Relaxed structures from a DFT study of the reaction SiH4 → SiH3* + H* (dissociative adsorption) on bare Au(111)

They can include metastable forms and reference structures, such as a clean host or a free molecule. Learned potentials proposed many of the starting structures, and made any amorphous part.

A slab (Au64H4Si), relaxed in r2SCAN+rVV10 with the first 32 atoms held:
69
Lattice="11.5975 0 0 -5.7987 10.0437 0 0 0 25" pbc="T T F"
Au 0 1.674 6
Au 2.899 1.674 6
Au 5.799 1.674 6
Au 8.698 1.674 6
Au -1.45 4.185 6
Au 1.45 4.185 6
Au 4.349 4.185 6
Au 7.248 4.185 6
Au -2.899 6.696 6
Au 0 6.696 6
Au 2.899 6.696 6
Au 5.799 6.696 6
Au -4.349 9.207 6
Au -1.45 9.207 6
Au 1.45 9.207 6
Au 4.349 9.207 6
Au 1.45 0.837 8.367
Au 4.349 0.837 8.367
Au 7.248 0.837 8.367
Au 10.148 0.837 8.367
Au 0 3.348 8.367
Au 2.899 3.348 8.367
Au 5.799 3.348 8.367
Au 8.698 3.348 8.367
Au -1.45 5.859 8.367
Au 1.45 5.859 8.367
Au 4.349 5.859 8.367
Au 7.248 5.859 8.367
Au -2.899 8.37 8.367
Au 0 8.37 8.367
Au 2.899 8.37 8.367
Au 5.799 8.37 8.367
Au 2.885 0.003 10.711
Au 5.784 0.002 10.717
Au 1.42 2.509 10.747
Au 4.334 2.521 10.704
Au 7.228 2.521 10.697
Au -0.026 5.011 10.745
Au 2.897 5.029 10.691
Au 5.787 5.032 10.705
Au -1.465 7.536 10.711
Au 1.443 7.529 10.703
Au 4.346 7.531 10.704
Au 7.231 7.534 10.697
Au 2.89 10.038 10.697
Au -0.015 0.024 10.75
Au -1.453 2.52 10.798
Au 8.701 5.014 10.751
Au 8.572 1.62 13.059
Au 2.922 1.67 13.092
Au 5.75 1.672 13.119
Au 1.51 4.236 13.07
Au 4.335 4.194 13.12
Au 7.162 4.184 13.094
Au -2.941 6.734 13.099
Au -0.007 6.741 13.083
Au 2.888 6.704 13.116
Au 5.775 6.701 13.117
Au -4.35 9.183 13.1
Au -1.471 9.211 13.119
Au 1.409 9.193 13.114
Au 4.291 9.164 13.087
Au 0 1.621 13.174
Au -1.523 4.24 13.174
H 0.075 1.493 14.897
H -1.584 4.372 14.897
Si -0.75 2.935 15.234
H 9.786 2.321 16.063
H 0.315 3.549 16.058

A slab (Au64H4Si), relaxed in r2SCAN+rVV10 with the first 32 atoms held:
69
Lattice="11.5975 0 0 -5.7987 10.0437 0 0 0 25" pbc="T T F"
Au 0 1.674 6
Au 2.899 1.674 6
Au 5.799 1.674 6
Au 8.698 1.674 6
Au -1.45 4.185 6
Au 1.45 4.185 6
Au 4.349 4.185 6
Au 7.248 4.185 6
Au -2.899 6.696 6
Au 0 6.696 6
Au 2.899 6.696 6
Au 5.799 6.696 6
Au -4.349 9.207 6
Au -1.45 9.207 6
Au 1.45 9.207 6
Au 4.349 9.207 6
Au 1.45 0.837 8.367
Au 4.349 0.837 8.367
Au 7.248 0.837 8.367
Au 10.148 0.837 8.367
Au 0 3.348 8.367
Au 2.899 3.348 8.367
Au 5.799 3.348 8.367
Au 8.698 3.348 8.367
Au -1.45 5.859 8.367
Au 1.45 5.859 8.367
Au 4.349 5.859 8.367
Au 7.248 5.859 8.367
Au -2.899 8.37 8.367
Au 0 8.37 8.367
Au 2.899 8.37 8.367
Au 5.799 8.37 8.367
Au 2.891 0.005 10.718
Au 5.789 0.003 10.715
Au 8.689 0.002 10.715
Au 11.589 0.005 10.715
Au 1.442 2.517 10.715
Au 4.339 2.516 10.715
Au 7.239 2.516 10.719
Au 10.137 2.516 10.719
Au -0.006 5.027 10.715
Au 2.891 5.028 10.715
Au 5.787 5.029 10.716
Au 8.689 5.027 10.719
Au -1.457 7.538 10.715
Au 1.442 7.537 10.715
Au 4.341 7.538 10.715
Au 7.239 7.539 10.715
Au -0.006 1.678 13.104
Au 2.887 1.68 13.111
Au 5.78 1.677 13.103
Au 8.686 1.668 13.1
Au -1.452 4.196 13.1
Au 1.442 4.192 13.108
Au 4.334 4.191 13.109
Au 7.227 4.196 13.101
Au -2.911 6.708 13.103
Au -0.01 6.705 13.107
Au 2.889 6.703 13.109
Au 5.787 6.706 13.11
Au -4.361 9.213 13.111
Au -1.462 9.213 13.111
Au 1.435 9.211 13.108
Au 4.339 9.211 13.109
H 8.664 1.952 15.82
H -1.707 4.042 15.815
H 7.467 4.057 15.811
Si 8.674 3.352 16.323
H 8.671 3.357 17.808

A slab (Au64H4Si), relaxed in r2SCAN+rVV10 with the first 32 atoms held:
69
Lattice="11.5975 0 0 -5.7987 10.0437 0 0 0 25" pbc="T T F"
Au 0 1.674 6
Au 2.899 1.674 6
Au 5.799 1.674 6
Au 8.698 1.674 6
Au -1.45 4.185 6
Au 1.45 4.185 6
Au 4.349 4.185 6
Au 7.248 4.185 6
Au -2.899 6.696 6
Au 0 6.696 6
Au 2.899 6.696 6
Au 5.799 6.696 6
Au -4.349 9.207 6
Au -1.45 9.207 6
Au 1.45 9.207 6
Au 4.349 9.207 6
Au 1.45 0.837 8.367
Au 4.349 0.837 8.367
Au 7.248 0.837 8.367
Au 10.148 0.837 8.367
Au 0 3.348 8.367
Au 2.899 3.348 8.367
Au 5.799 3.348 8.367
Au 8.698 3.348 8.367
Au -1.45 5.859 8.367
Au 1.45 5.859 8.367
Au 4.349 5.859 8.367
Au 7.248 5.859 8.367
Au -2.899 8.37 8.367
Au 0 8.37 8.367
Au 2.899 8.37 8.367
Au 5.799 8.37 8.367
Au 2.892 -0.001 10.714
Au 5.804 0.002 10.716
Au 8.7 0.017 10.731
Au 11.585 0.003 10.708
Au 1.439 2.512 10.71
Au 4.351 2.512 10.713
Au 7.262 2.501 10.735
Au -2.899 5.019 10.724
Au -0.01 5.019 10.719
Au 2.894 5.028 10.71
Au 5.794 5.025 10.711
Au -4.333 7.523 10.73
Au -1.454 7.527 10.723
Au 1.43 7.53 10.732
Au 4.342 7.543 10.707
Au 10.123 2.519 10.759
Au 0.029 1.657 13.099
Au 2.896 1.675 13.11
Au 5.763 1.676 13.104
Au 1.471 4.177 13.093
Au 4.337 4.192 13.108
Au 7.211 4.204 13.082
Au 2.907 6.698 13.106
Au 5.78 6.704 13.111
Au -4.357 9.212 13.11
Au -1.462 9.221 13.094
Au 1.439 9.198 13.107
Au 4.363 9.19 13.105
Au 8.685 1.664 13.223
Au -1.434 4.139 13.161
Au -2.965 6.737 13.185
Au 0.052 6.724 13.179
H -1.469 5.862 13.901
Si 8.613 1.63 15.597
H 8.279 0.271 16.093
H 9.935 2.024 16.145
H 7.587 2.582 16.092

A slab (Au64H4Si), relaxed in r2SCAN+rVV10 with the first 32 atoms held:
69
Lattice="11.5975 0 0 -5.7987 10.0437 0 0 0 25" pbc="T T F"
Au 0 1.674 6
Au 2.899 1.674 6
Au 5.799 1.674 6
Au 8.698 1.674 6
Au -1.45 4.185 6
Au 1.45 4.185 6
Au 4.349 4.185 6
Au 7.248 4.185 6
Au -2.899 6.696 6
Au 0 6.696 6
Au 2.899 6.696 6
Au 5.799 6.696 6
Au -4.349 9.207 6
Au -1.45 9.207 6
Au 1.45 9.207 6
Au 4.349 9.207 6
Au 1.45 0.837 8.367
Au 4.349 0.837 8.367
Au 7.248 0.837 8.367
Au 10.148 0.837 8.367
Au 0 3.348 8.367
Au 2.899 3.348 8.367
Au 5.799 3.348 8.367
Au 8.698 3.348 8.367
Au -1.45 5.859 8.367
Au 1.45 5.859 8.367
Au 4.349 5.859 8.367
Au 7.248 5.859 8.367
Au -2.899 8.37 8.367
Au 0 8.37 8.367
Au 2.899 8.37 8.367
Au 5.799 8.37 8.367
Au -0.009 0.02 10.723
Au 2.892 0.006 10.712
Au 5.799 0.001 10.711
Au 8.698 0.004 10.706
Au -1.451 2.533 10.748
Au 1.438 2.52 10.715
Au 4.339 2.519 10.71
Au 7.249 2.527 10.724
Au -2.891 5.018 10.731
Au 2.872 5.02 10.72
Au 5.811 5.026 10.723
Au -1.453 7.53 10.712
Au 1.448 7.526 10.707
Au 4.343 7.532 10.703
Au 7.239 7.533 10.705
Au -0.038 5.002 10.772
Au 8.667 1.63 13.085
Au 2.919 1.67 13.097
Au 5.784 1.671 13.099
Au 4.351 4.201 13.098
Au 7.189 4.193 13.143
Au 0.008 6.744 13.091
Au 2.902 6.709 13.107
Au 5.778 6.721 13.108
Au -2.922 6.761 13.092
Au -4.352 9.202 13.105
Au -1.451 9.226 13.108
Au 1.447 9.206 13.109
Au 4.342 9.2 13.108
Au 0.018 1.6 13.156
Au 1.518 4.218 13.166
Au -1.55 4.25 13.29
H 0.063 3.324 13.86
Si 8.959 4.358 15.444
H 7.469 4.395 15.595
H -2.122 5.573 16.124
H 9.418 3.139 16.157

A slab (Au64H4Si), relaxed in r2SCAN+rVV10 with the first 32 atoms held:
69
Lattice="11.5975 0 0 -5.7987 10.0437 0 0 0 25" pbc="T T F"
Au 0 1.674 6
Au 2.899 1.674 6
Au 5.799 1.674 6
Au 8.698 1.674 6
Au -1.45 4.185 6
Au 1.45 4.185 6
Au 4.349 4.185 6
Au 7.248 4.185 6
Au -2.899 6.696 6
Au 0 6.696 6
Au 2.899 6.696 6
Au 5.799 6.696 6
Au -4.349 9.207 6
Au -1.45 9.207 6
Au 1.45 9.207 6
Au 4.349 9.207 6
Au 1.45 0.837 8.367
Au 4.349 0.837 8.367
Au 7.248 0.837 8.367
Au 10.148 0.837 8.367
Au 0 3.348 8.367
Au 2.899 3.348 8.367
Au 5.799 3.348 8.367
Au 8.698 3.348 8.367
Au -1.45 5.859 8.367
Au 1.45 5.859 8.367
Au 4.349 5.859 8.367
Au 7.248 5.859 8.367
Au -2.899 8.37 8.367
Au 0 8.37 8.367
Au 2.899 8.37 8.367
Au 5.799 8.37 8.367
Au -0.004 0.01 10.719
Au 2.889 0.006 10.721
Au 5.791 0.006 10.711
Au 8.694 0.011 10.71
Au 1.436 2.513 10.722
Au 4.324 2.506 10.73
Au 7.248 2.522 10.708
Au -2.894 5.014 10.729
Au -0.026 5.015 10.737
Au 2.895 5.026 10.709
Au 5.804 5.024 10.707
Au -1.459 7.527 10.716
Au 1.442 7.53 10.712
Au 4.349 7.536 10.71
Au -4.353 7.552 10.73
Au -1.439 2.525 10.754
Au 5.797 1.679 13.106
Au 8.661 1.662 13.1
Au 1.472 4.207 13.08
Au 4.352 4.2 13.11
Au 7.213 4.187 13.107
Au -2.917 6.71 13.106
Au 0.004 6.723 13.107
Au 2.897 6.705 13.105
Au 5.785 6.693 13.11
Au -1.443 9.209 13.095
Au 1.439 9.211 13.108
Au 4.321 9.197 13.09
Au -0.059 1.691 13.166
Au 2.953 1.707 13.176
Au -1.471 4.202 13.218
Au -4.356 9.149 13.183
H 1.435 0.852 13.9
Si -1.478 4.259 15.592
H 9.498 3.023 16.129
H -0.084 4.351 16.098
H -2.243 5.431 16.089
